We ran harmonic transition-state theory on rev-vdW-DF2 on the elementary step SiHCl3* + * → SiHCl2* + Cl* on Mo(110) (remark: this method missed its lab check on barriers; the path may rise further; it probably has a faster way to split; only an estimate, as no saddle converged; further bonds break past the saddle) and found that its log10 k_fwd (s⁻¹) at 200 °C is 10.7, its log10 k_fwd (s⁻¹) at 300 °C is 11.0, its log10 k_fwd (s⁻¹) at 400 °C is 11.2, its log10 of the reverse rate constant in s⁻¹ at 300 °C, per site at unit coverages is -13.7 and its log10 of the probability of reaction per surface impingement from the gas at 300 °C is -0.4.